Simulation summary

compound  symmetry  functional  result
CaLa2Pd2  #127  r²SCAN  elastic stiffness constant C11 59.3 GPa; elastic stiffness constant C12 53.9 GPa; elastic stiffness constant C13 48.2 GPa; elastic stiffness constant C33 81.0 GPa; elastic stiffness constant C44 16.3 GPa; elastic stiffness constant C66 18.3 GPa
IrPt2Zn6  #12  r²SCAN  elastic stiffness constant C11 234 GPa; elastic stiffness constant C12 143 GPa; elastic stiffness constant C13 93.0 GPa; elastic stiffness constant C22 224 GPa; elastic stiffness constant C23 107 GPa; elastic stiffness constant C33 213 GPa
V5W2Cr2  P-1  r²SCAN  elastic stiffness constant C44 78.1 GPa; elastic stiffness constant C55 83.2 GPa; elastic stiffness constant C66 91.2 GPa; elastic stiffness constant C14 2.6 GPa; elastic stiffness constant C15 -2.1 GPa; elastic stiffness constant C16 4.5 GPa
FeB-type ThSi  -  r²SCAN  elastic stiffness constant C44 11.9 GPa; elastic stiffness constant C55 58.7 GPa; elastic stiffness constant C66 83.2 GPa
AgAuSb  #216  r²SCAN  elastic stiffness constant C11 96.4 GPa; elastic stiffness constant C12 85.0 GPa; elastic stiffness constant C44 13.2 GPa
Y6NiTe5  #12  r²SCAN+rVV10  elastic stiffness constant C11 98.3 GPa; elastic stiffness constant C12 27.9 GPa; elastic stiffness constant C13 34.5 GPa; elastic stiffness constant C22 99.8 GPa; elastic stiffness constant C23 34.8 GPa; elastic stiffness constant C33 89.6 GPa
KBiW2O8  C2/c  r²SCAN  elastic stiffness constant C46 -9.3 GPa
Ag4Zn2Ga  #65  r²SCAN  elastic stiffness constant C11 114 GPa; elastic stiffness constant C12 92.0 GPa; elastic stiffness constant C13 69.1 GPa; elastic stiffness constant C22 120 GPa; elastic stiffness constant C23 79.8 GPa; elastic stiffness constant C33 115 GPa
HgMn(SeCN)4  I-4  r²SCAN  elastic stiffness constant C16 -0.4 GPa
Y8P4S3  #12  r²SCAN  elastic stiffness constant C46 0.6 GPa
Hf3AuC2  #194  r²SCAN  elastic stiffness constant C11 353 GPa; elastic stiffness constant C12 104 GPa; elastic stiffness constant C13 112 GPa; elastic stiffness constant C33 289 GPa; elastic stiffness constant C44 51.8 GPa
Sr2Cu(SeO3)2Cl2  #14  r²SCAN  elastic stiffness constant C11 135 GPa; elastic stiffness constant C12 32.3 GPa; elastic stiffness constant C13 42.1 GPa; elastic stiffness constant C22 82.6 GPa; elastic stiffness constant C23 40.2 GPa; elastic stiffness constant C33 64.4 GPa